Relaxed structures from a DFT study of these cases:
- Pd in place of one Co atom 0.1 Å below the Co/Si-terminated CoSi(100) surface
- Pd in place of one Co atom 0.9 Å below the Co/Si-terminated CoSi(100) surface
- Pd in place of one Co atom 3.0 Å below the Co/Si-terminated CoSi(100) surface
- Pd in place of one Co atom 4.3 Å below the Co/Si-terminated CoSi(100) surface

They can include metastable forms, forms that only their symmetry keeps from distorting, and reference structures, such as a clean host or a free molecule. Many lattices were held, and may come from another functional. Learned potentials proposed many of the starting structures, and made any amorphous part.

A slab (39 Co, 1 Pd and 40 Si atoms), relaxed in rev-vdW-DF2 with the first 24 atoms held:
80
Lattice="8.833 0 0 0 8.833 0 0 0 23.3" pbc="T T F"
Co 3.776 1.568 5.5
Co 8.193 1.568 5.5
Co 3.776 5.985 5.5
Co 8.193 5.985 5.5
Si 2.903 3.722 5.555
Si 7.319 3.722 5.555
Si 2.903 8.139 5.555
Si 7.319 8.139 5.555
Si 1.514 1.514 6.374
Si 5.93 1.514 6.374
Co 0.64 3.776 6.428
Co 5.056 3.776 6.428
Si 1.514 5.93 6.374
Si 5.93 5.93 6.374
Co 0.64 8.193 6.428
Co 5.056 8.193 6.428
Co 2.848 2.848 7.708
Co 7.265 2.848 7.708
Co 2.848 7.265 7.708
Co 7.265 7.265 7.708
Si 3.722 0.695 7.763
Si 8.139 0.695 7.763
Si 3.722 5.111 7.763
Si 8.139 5.111 7.763
Co 1.576 0.631 8.63
Co 5.991 0.633 8.632
Si 0.687 2.892 8.564
Si 5.104 2.892 8.566
Co 1.576 5.048 8.632
Co 5.992 5.048 8.633
Si 0.687 7.307 8.565
Si 5.103 7.309 8.565
Co 3.775 1.555 9.924
Co 8.193 1.554 9.922
Co 3.774 5.971 9.922
Co 8.194 5.969 9.924
Si 2.906 3.71 9.972
Si 7.321 3.71 9.974
Si 2.902 8.125 9.972
Si 7.318 8.124 9.97
Si 1.516 1.502 10.779
Si 5.932 1.506 10.785
Co 0.645 3.761 10.825
Co 5.061 3.759 10.829
Si 1.513 5.918 10.789
Si 5.929 5.921 10.784
Co 0.641 8.172 10.826
Co 5.058 8.178 10.829
Co 2.851 2.847 12.132
Co 7.267 2.843 12.129
Co 2.834 7.256 12.124
Co 7.253 7.253 12.121
Si 3.725 0.672 12.191
Si 8.135 0.663 12.189
Si 3.727 5.1 12.184
Si 8.145 5.091 12.2
Co 1.569 0.642 13
Co 5.989 0.653 13.014
Si 0.697 2.864 12.967
Si 5.122 2.894 12.999
Co 1.573 5.041 13.036
Co 5.984 5.076 13.015
Si 0.681 7.301 12.988
Si 5.106 7.317 12.999
Co 3.731 1.567 14.315
Co 8.172 1.574 14.303
Co 3.73 5.99 14.318
Co 8.139 5.984 14.322
Si 2.979 3.743 14.457
Si 7.284 3.726 14.481
Si 2.892 8.169 14.542
Si 7.295 8.155 14.541
Co 5.122 3.786 15.138
Co 0.649 8.197 15.095
Co 5.089 8.207 15.11
Si 1.515 1.465 15.206
Si 5.9 1.574 15.184
Si 5.891 6.016 15.182
Si 1.512 6.111 15.177
Pd 0.702 3.801 15.367

A slab (39 Co, 1 Pd and 40 Si atoms), relaxed in rev-vdW-DF2 with the first 24 atoms held:
80
Lattice="8.833 0 0 0 8.833 0 0 0 23.3" pbc="T T F"
Co 3.776 1.568 5.5
Co 8.193 1.568 5.5
Co 3.776 5.985 5.5
Co 8.193 5.985 5.5
Si 2.903 3.722 5.555
Si 7.319 3.722 5.555
Si 2.903 8.139 5.555
Si 7.319 8.139 5.555
Si 1.514 1.514 6.374
Si 5.93 1.514 6.374
Co 0.64 3.776 6.428
Co 5.056 3.776 6.428
Si 1.514 5.93 6.374
Si 5.93 5.93 6.374
Co 0.64 8.193 6.428
Co 5.056 8.193 6.428
Co 2.848 2.848 7.708
Co 7.265 2.848 7.708
Co 2.848 7.265 7.708
Co 7.265 7.265 7.708
Si 3.722 0.695 7.763
Si 8.139 0.695 7.763
Si 3.722 5.111 7.763
Si 8.139 5.111 7.763
Co 1.575 0.632 8.635
Co 5.993 0.632 8.63
Si 0.69 2.892 8.567
Si 5.104 2.893 8.564
Co 1.575 5.048 8.633
Co 5.992 5.05 8.63
Si 0.689 7.31 8.565
Si 5.103 7.309 8.566
Co 3.773 1.555 9.916
Co 8.196 1.553 9.921
Co 3.772 5.972 9.924
Co 8.197 5.971 9.919
Si 2.899 3.708 9.976
Si 7.322 3.709 9.969
Si 2.902 8.123 9.974
Si 7.322 8.126 9.969
Si 1.509 1.504 10.802
Si 5.927 1.508 10.781
Co 0.643 3.756 10.834
Co 5.056 3.763 10.824
Si 1.516 5.919 10.792
Si 5.928 5.923 10.781
Co 0.645 8.173 10.832
Co 5.063 8.177 10.826
Co 2.86 2.835 12.123
Co 7.264 2.836 12.113
Co 2.841 7.26 12.136
Co 7.26 7.254 12.117
Si 3.713 0.669 12.172
Si 8.14 0.667 12.183
Si 3.723 5.083 12.2
Si 8.146 5.086 12.185
Co 5.978 0.666 13.012
Si 0.718 2.886 13.019
Si 5.126 2.906 12.993
Co 1.571 5.055 13.02
Co 5.994 5.073 13.002
Si 0.691 7.307 13.004
Si 5.113 7.323 12.999
Co 1.563 0.642 13.056
Co 8.124 1.562 14.288
Co 3.743 5.983 14.313
Co 8.14 5.979 14.3
Pd 3.662 1.557 14.516
Si 7.302 3.739 14.499
Si 7.299 8.143 14.499
Si 2.855 3.866 14.649
Si 2.852 8.046 14.574
Co 0.643 3.768 15.145
Co 5.106 3.807 15.108
Co 0.645 8.184 15.14
Co 5.111 8.17 15.129
Si 5.989 1.59 15.22
Si 1.434 5.976 15.215
Si 5.903 6 15.165
Si 1.304 1.568 15.3

A slab (39 Co, 1 Pd and 40 Si atoms), relaxed in rev-vdW-DF2 with the first 24 atoms held:
80
Lattice="8.833 0 0 0 8.833 0 0 0 23.3" pbc="T T F"
Co 3.776 1.568 5.5
Co 8.193 1.568 5.5
Co 3.776 5.985 5.5
Co 8.193 5.985 5.5
Si 2.903 3.722 5.555
Si 7.319 3.722 5.555
Si 2.903 8.139 5.555
Si 7.319 8.139 5.555
Si 1.514 1.514 6.374
Si 5.93 1.514 6.374
Co 0.64 3.776 6.428
Co 5.056 3.776 6.428
Si 1.514 5.93 6.374
Si 5.93 5.93 6.374
Co 0.64 8.193 6.428
Co 5.056 8.193 6.428
Co 2.848 2.848 7.708
Co 7.265 2.848 7.708
Co 2.848 7.265 7.708
Co 7.265 7.265 7.708
Si 3.722 0.695 7.763
Si 8.139 0.695 7.763
Si 3.722 5.111 7.763
Si 8.139 5.111 7.763
Co 1.576 0.634 8.635
Co 5.983 0.64 8.632
Si 0.687 2.894 8.568
Si 5.104 2.889 8.568
Co 1.575 5.047 8.636
Co 5.991 5.038 8.625
Si 0.694 7.305 8.573
Si 5.103 7.306 8.568
Co 3.779 1.556 9.927
Co 8.2 1.559 9.93
Co 3.763 5.968 9.919
Co 8.186 5.961 9.922
Si 7.345 8.148 9.905
Si 2.902 3.71 9.981
Si 7.318 3.709 9.985
Si 2.902 8.13 9.976
Si 1.529 1.513 10.792
Si 5.933 1.494 10.805
Co 5.053 3.743 10.839
Co 0.65 3.758 10.84
Si 1.501 5.924 10.8
Si 5.892 5.882 10.765
Co 5.052 8.168 10.826
Co 0.657 8.193 10.851
Co 2.853 2.846 12.14
Co 7.261 2.844 12.147
Co 2.851 7.257 12.122
Si 3.744 0.689 12.203
Si 8.199 0.762 12.229
Si 3.733 5.093 12.208
Pd 7.278 7.284 12.177
Si 8.173 5.008 12.264
Co 1.603 0.666 13.04
Si 0.726 2.899 13.039
Si 5.118 2.901 13.028
Co 1.59 5.072 13.046
Co 5.979 5.055 13.032
Co 6.003 0.673 13.058
Si 0.792 7.325 13.081
Si 5.021 7.349 13.051
Co 3.743 1.576 14.335
Co 3.73 5.985 14.348
Co 8.158 1.587 14.366
Co 8.181 5.996 14.376
Si 2.912 3.741 14.563
Si 7.324 3.759 14.587
Si 2.907 8.175 14.607
Si 7.324 8.197 14.726
Co 0.701 3.794 15.146
Si 1.496 1.601 15.212
Si 5.898 1.601 15.211
Co 5.109 3.795 15.151
Si 1.498 6.005 15.231
Si 5.905 6.014 15.186
Co 0.706 8.225 15.163
Co 5.102 8.217 15.157

A slab (39 Co, 1 Pd and 40 Si atoms), relaxed in rev-vdW-DF2 with the first 24 atoms held:
80
Lattice="8.833 0 0 0 8.833 0 0 0 23.3" pbc="T T F"
Co 3.776 1.568 5.5
Co 8.193 1.568 5.5
Co 3.776 5.985 5.5
Co 8.193 5.985 5.5
Si 2.903 3.722 5.555
Si 7.319 3.722 5.555
Si 2.903 8.139 5.555
Si 7.319 8.139 5.555
Si 1.514 1.514 6.374
Si 5.93 1.514 6.374
Co 0.64 3.776 6.428
Co 5.056 3.776 6.428
Si 1.514 5.93 6.374
Si 5.93 5.93 6.374
Co 0.64 8.193 6.428
Co 5.056 8.193 6.428
Co 2.848 2.848 7.708
Co 7.265 2.848 7.708
Co 2.848 7.265 7.708
Co 7.265 7.265 7.708
Si 3.722 0.695 7.763
Si 8.139 0.695 7.763
Si 3.722 5.111 7.763
Si 8.139 5.111 7.763
Si 5.101 7.268 8.5
Co 1.566 0.643 8.634
Co 6 0.629 8.634
Si 0.689 2.896 8.571
Si 5.096 2.887 8.564
Co 5.991 5.037 8.632
Co 1.575 5.051 8.64
Si 0.686 7.299 8.558
Co 3.757 1.571 9.94
Co 8.195 1.56 9.935
Co 3.778 5.963 9.927
Co 8.206 5.959 9.936
Si 7.399 8.126 9.945
Si 2.893 3.715 9.989
Si 7.335 3.711 9.978
Si 2.809 8.103 9.967
Si 1.509 1.513 10.815
Si 5.948 1.601 10.784
Si 5.976 5.84 10.806
Si 1.517 5.916 10.817
Pd 5.057 8.176 10.85
Co 0.641 3.763 10.852
Co 5.044 3.765 10.852
Co 0.641 8.182 10.863
Co 7.262 7.249 12.143
Si 8.119 0.68 12.225
Co 2.826 2.865 12.157
Co 7.256 2.859 12.162
Si 3.721 5.114 12.224
Si 8.148 5.093 12.234
Co 2.819 7.275 12.172
Si 3.674 0.729 12.282
Si 0.682 2.909 13.035
Si 5.094 2.911 13.04
Si 0.681 7.323 13.041
Co 1.542 0.667 13.061
Co 5.97 0.676 13.064
Co 1.567 5.076 13.052
Co 5.986 5.076 13.059
Si 5.138 7.3 13.133
Co 8.134 1.584 14.348
Co 3.713 1.59 14.383
Co 3.712 5.993 14.358
Co 8.131 6.001 14.351
Si 2.88 3.756 14.579
Si 7.298 3.752 14.579
Si 2.891 8.173 14.578
Si 7.305 8.176 14.575
Co 0.665 3.806 15.149
Si 1.454 1.607 15.219
Si 5.883 1.613 15.222
Co 5.082 3.805 15.155
Si 1.457 6.019 15.211
Co 0.671 8.219 15.155
Co 5.096 8.224 15.192
Si 5.882 6.003 15.25
